Pb3SiO8 (space group Immm) by r²SCAN → density 8.700 g/cm³, mean distance to the nearest neighbour 1.938 Å, lattice constant a 6.427 Å, lattice constant b 6.767 Å, lattice constant c 6.827 Å, mean distance from the Pb site to its 6 nearest neighbours 2.162 Å